An antimony interstitial defect (Sb_i) in MoSi2 (I4/mmm) was studied in DFT-r2SCAN (remark: not checked against measurements; may not be converged with the cell's size; it pushes an atom of Si off its site), where its E_sol(Sb) vs. bulk Sb equals 7.65 eV.
The scandium–fluorine complex (Sc_Si–F_C) in 4H-SiC (P63mc) (4H structure, net charge 0, at the C position with 4 Si atoms 1.89 Å away and the Si position with 4 C atoms 1.89 to 1.90 Å away) was studied in DFT-r2SCAN, where its mean Bader charge on 2 C atoms at 3.1 Å from the defect centre equals -2.67 e, its mean Bader charge on 2 Si atoms at 3.3 Å from the defect centre equals 2.73 e, its atoms-in-molecules (AIM) charge of one silicon atom 3.5 Å from the defect's center equals 2.75 e, its atoms-in-molecules (AIM) charge of one carbon atom 3.7 Å from the defect's center equals -2.75 e, its atoms-in-molecules (AIM) charge of one carbon atom 3.9 Å from the defect's center equals -2.73 e and its atoms-in-molecules (AIM) charge of one carbon atom 5.0 Å from the defect's center equals -2.73 e.
Within r²SCAN+rVV10 with HSE06 band edges, an iron interstitial defect (Fe_i) in 2H-MoTe2 (P63/mmc) (remark: a lower state may be missing; less sure for a partly filled d or f shell; a charge may not be stable) is found to have an acceptor level (0/-) above Ev of 1.16 eV and an acceptor level (0/-) below Ec of 0.03 eV.
The mean spectrum of 64 random O atoms in gallium zinc oxide (amorphous, 2 Ga per 1 Zn) (defect-free, 1 eV broadening, energy axis calibrated against the measured ZnO peak) was studied in LAK with a full core hole on r²SCAN geometries (remark: such values missed their lab check; a learned potential made the glass), where its O K-edge onset energy (σ = 0.25 Mb) equals 532.58 eV, its O K-edge absorption centroid position in the 528–548 eV window equals 538.73 eV and its O K-edge XAS peak position (only peak) equals 534.8 eV.
The recoil ejection of O from the surface of bare m-ZrO2(-111) surface (13.18 eV recoil of the topmost O atom (2 O-Zr bonds to the surface) at 25° to the outward normal, random open azimuth, 1.33 nm² supercell, 0 K, one trajectory) was studied in r²SCAN molecular dynamics, where its normal component of the O kinetic energy after 58.09 fs equals 0.92 eV.
Within rev-vdW-DF2, Nb-doped Ti(0001) (one substitutional dopant, site 2.2 Å below the surface) (remark: magnetic, but relaxed without spin) is found to have a perpendicular height of niobium measured from the outermost atoms of the clean surface of -2.05 Å, an off-centre displacement of the niobium atom of 0.11 Å, a nearest-neighbor Nb–Ti distance of 2.74 Å, a partial charge on Nb from Bader analysis of -1.31 e and a maximum displacement of the host atoms of 0.10 Å.
RhCl3(ads) → RhCl2(ads) + Cl(ads) on Rh(111) at a Si precoverage of 9.9 nm⁻² (supercell area of 1.01 nm²) was studied in RPBE//rev-vdW-DF2, where its transition-state energy relative to the gas-phase reactant equals -5.12 eV.
Zn2SnO4 (P4122) with Mo on 3.12% of the Zn sites (7.7×10²⁰ cm⁻³) (periodic array of neutral dopants, site beside 6 O, at the undoped r2SCAN lattice, no spin-orbit coupling) was studied in TASK on r²SCAN geometries (remark: not checked against measurements), where its rms electron–defect scattering matrix element of the dopant multiplied by supercell volume Ω, for q = 0.63 Å⁻¹ at 1.11 eV from the conduction band edge equals 23 eV Å³.
A surface O atom (bonded to Si, and to Zr of the adsorbate; level with the adsorbate-free surface's top heavy atom) beside reacted Zr(NMe2)4 (turned into C8H25N4Zr (with H from the slab, on O)) on Si0.5Ge0.5(100), with OH on each dimer's Si and H on its Ge, on alternate sides of the row (coverage 0.82 per nm²) was studied in r²SCAN ΔSCF on r²SCAN+rVV10 geometries (remark: its lab check passed, but had no case like this; one random arrangement of the alloy; other products may be lower), where its O 1s core ionization energy (relative to the vacuum level of the surface with no adsorbate, calibrated using one experimental peak) equals 534.64 eV.
Within HISS, a cobalt-for-titanium substitution (Co_Ti) in rutile TiO2 (total magnetization (μB): 3 for q = +2, 2 for q = +1) (remark: the same atoms are lower as another defect; one charge is never the lowest (negative U); depends on the cell's size; the host also self-traps holes; such values missed their lab check) is found to have a vertical valence-band-to-defect transition energy, initial charge +2 of 2.41 eV.
Within DFT-r2SCAN, an In atom (bonded to 6 O; 3.91 Å from the defect) at an O vacancy (charge +2; the missing O was bonded to 1 In and 2 Ga; nearest metals Ga at 2.1 Å, Ga at 2.2 Å, In at 2.8 Å, In at 3.4 Å and In at 3.5 Å) in amorphous 3:1:1 indium-gallium-zinc oxide (remark: such values missed their lab check, which had only other elements; a learned potential made the glass) is found to have a C_Q(¹¹⁵In) of -188 MHz and a quadrupolar asymmetry of 0.30.
Within optB88-vdW//rev-vdW-DF2, the reaction Ru(CH2CHCH2)2(cod)* → Ru(CH2CHCH2)(cod)* + CH2CHCH2* on Ru(0001) precovered with 7.5 O per nm² (1.59 nm² cell, cod: 1,5-cyclooctadiene) (remark: the same calculation in rev-vdW-DF2 missed its lab check on clean surfaces' barriers; the saddle is mainly another motion than the bond's breaking; the clean surface's value is doubtful) is found to have a change in transition-state energy from the clean surface, with both energies relative to the gas of 0.50 eV.
The tin–lithium complex (Sn_Ga–Li_Ga) in wurtzite GaN (charge -1, Cs symmetry, local vibrational mode: the 3rd highest of 9, mostly of atoms other than the defect's Li) was studied in DFT-r2SCAN (remark: may lie within the host's longitudinal optical band), where its harmonic vibrational frequency equals 755 cm^-1.
An aluminum-for-boron substitution (Al_B) in h-BN (P63/mmc) (at the measured lattice, charge -1, spin 1/2, about Cs symmetry, nucleus: N with 3 B at 1.43 to 1.49 Å, 1.49 Å from the atom with the most spin, mean of 2 alike) was studied in PBEsol on HSE06 geometries (remark: this charge is never the stable one), where its ¹⁴N isotropic hyperfine coupling constant equals 8.60 MHz, its nitrogen-14 anisotropic hyperfine parameter (A∥ − a)/2 equals 2.00 MHz, its ¹⁴N NQCC equals -0.48 MHz and its site spin magnetisation (Voronoi-cell integration) equals 0.044 electrons.
A Ga atom (bonded to 4 O; 3.03 Å from the defect) at interstitial H (charge -1; as a hydroxyl; nearest metals Ga at 2.5 Å, Zn at 2.5 Å, In at 3.0 Å, In at 3.0 Å and Ga at 3.0 Å) in amorphous 1:3:6 indium-gallium-zinc oxide was studied in DFT-r2SCAN (remark: not checked against measurements; a learned potential made the glass; it may ionize in a larger cell; metals trap two of the electrons, and in HSE06 such forms are almost never as stable as charge +1; without the cell's charged background, about 0.2 eV higher per unit of positive charge; with the core hole its sign may differ), where its Ga 1s XPS binding energy shift (initial-state approximation) referenced to the mean of all Ga sites in the defect-free film equals -0.39 eV and its initial-state Ga 1s core-level shift (CLS) from the same atom's binding energy in the pristine structure equals 0.14 eV.
Within r²SCAN+rVV10, the ligand transfer F* + AlCl2(CH3) → Cl* + AlFCl(CH3), which hands Cl to a top Hf atom (originally bonded to 6 F) on HfF4(100) (1.52 nm² cell) (remark: not checked against measurements) is found to have an E_ads of the reactant prior to reaction (more negative = stronger binding) of -1.90 eV, a reaction energy ΔE = E(separated products) − E(separated reactants) of 0.00 eV, an E(adsorbed products) − E(separated reactants) of -2.05 eV and an E_des(product) of 2.05 eV.
The reaction Si-N + H2 → Si-H + H-N of one molecule with one Si-N bond in amorphous Hf2Si2O5N2 (at one 1.68 Å bond picked for a low transition state, with the attacked Si bonded to 2 O and 2 N, and the leaving N to 2 Si and 1 Hf at angles of 121° and 128° to the bond) was studied in transition-state theory on r²SCAN+rVV10 (remark: not checked against measurements; a learned potential made the glass; other bonds change too; includes the molecule's move from another atom, where it may react more easily; the attacked bond doesn't fully break; no tunnelling or back reaction), where its common logarithm of the preexponential factor A in s⁻¹ (T = 25 °C, zero-point contribution included) equals 12.9, its common logarithm of the preexponential factor A in s⁻¹ (T = 400 °C, zero-point contribution included) equals 12.6 and its common logarithm of the preexponential factor A in s⁻¹ (T = 900 °C, zero-point contribution included) equals 12.4.
The phosphorus–arsenic complex (P_Ge–As_Ge) in diamond-cubic Ge (at the measured lattice, charge 0, C3v symmetry, local vibrational mode: the only one, 2-fold degenerate) was studied in RPBE, where its harmonic vibrational frequency (64-site supercell, single k-point) equals 386 cm^-1.
Within ωB97X-D3(BJ), the reactant complex of the gas-phase protolysis WHCp2Cl + HCl → WCp2Cl2 + H2 (singlet state) is found to have a W–H separation for the bond that undergoes scission in the reaction of 1.69 Å, a bond order (Mayer) of the W–H bond broken on going from reactants to products of 0.89, a H–Cl separation for the bond that undergoes scission in the reaction of 1.31 Å, a bond order (Mayer) of the H–Cl bond broken on going from reactants to products of 0.89, a d(W–Cl) for the bond formed by the reaction of 4.38 Å and a MBO(W–Cl) for the bond formed during the reaction of 0.03.
polar orthorhombic (Pca21) Hf0.5Zr0.5O2 with Al on 3.12% of the cation sites and H on 1.56% of the anion sites (stress-free, one quasi-random Zr16Hf15AlO63H cell, lowest unconstrained path found for polarization reversal in 32 formula units) was studied in DFT-PBEsol (remark: not checked against measurements), where its polarization switching barrier equals 46.8 meV per formula unit.
Within CCSD(T) with measured sublimation enthalpies, the reaction MoCp2Cl2(g) + 2 AlH3(N(CH3)3)(g) → Mo(s) + 2 AlCl(g) + 2 N(CH3)3(g) + 5/2 CH2CHCCH(g) + 3 H2(g) is found to have a 298 K reaction enthalpy of 6.66 eV.
Within ωB97M-V//ωB97X-D3(BJ), the gas-phase ligand exchange SnCl2 + SiH(CH3)3 → SnHCl + SiCl(CH3)3 is found to have a κ_Eckart (highest TS, 100 °C) of 1, a κ_Eckart (highest TS, 200 °C) of 1, a κ_Eckart (highest TS, 300 °C) of 1 and a κ_Eckart (highest TS, 400 °C) of 1.
Within r²SCAN on r²SCAN+rVV10 geometries, reacted SiMeCl3 (split into CH3Cl2Si (on Hf and O) and Cl (on Hf)) on monoclinic HfO2(-111) hydroxylated to 2.3 bridged and 2.3 terminal OH groups/nm² (adsorbate coverage of 0.76 per nm²) (remark: other products may be lower) is found to have an E_vac(with adsorbate) − E_vac(without adsorbate) of 0.05 eV.
A Zn atom (bonded to 4 O at 1.93 to 2.08 Å) in indium zinc oxide (amorphous, 1 In per 5 Zn) (pristine, quenched model 4) was studied in HSE06 on r²SCAN geometries (remark: such values missed their lab check; a learned potential made the glass; the sign means little, as η is near 1), where its ⁶⁷Zn quadrupolar coupling constant C_Q equals 24.1 MHz.